Calculated properties

Calculations on B2 CoTi (space group Pm-3m) with PBE yield a largest local spin magnetic moment μ_spin of 0.001 μB.
With PBE, we obtain for the (001) surface plane of NiO4W (space group P2/c) (7.4 Å film) a largest local spin magnetic moment μ_spin of 1.596 μB.
With vdW-DF-C09, we obtain for the (100) surface of BaFe2P2O8 (space group P-1) (12.1 Å film) a largest local spin magnetic moment μ_spin of 3.599 μB.
With r2SCAN, we obtain for CrO4Ta (space group I-4m2) a largest local spin magnetic moment μ_spin of 2.875 μB.